Simulation summary

According to r2SCAN+rVV10//rev-vdW-DF2, CHC adsorbed on Ru(0001) (remark: the same calculation in rev-vdW-DF2 missed its lab check) has an E_form using CH4 gas and H2 gas as references of 1.99 eV.